{"formula": "wurtzite GaN", "sg": "P63mc", "case": "B on Ga's site next to interstitial F, charge 0, C1 but nearly Cs symmetry, local vibrational mode: the 5th highest of 7, in a phonon gap", "xc": "r²SCAN", "fractional contribution to the mode's kinetic energy from the larger contributor of 2 nitrogen atoms 1.62 Å from the defect's boron": 0.32, "fractional contribution to the mode's kinetic energy from the smaller contributor of 2 nitrogen atoms 1.62 Å from the defect's boron": 0.30, "kinetic energy distribution (KED) fraction for the B atom in the defect": 0.18, "fractional contribution to the kinetic energy of the mode from one nitrogen atom located 1.63 Å from the defect boron": 0.03}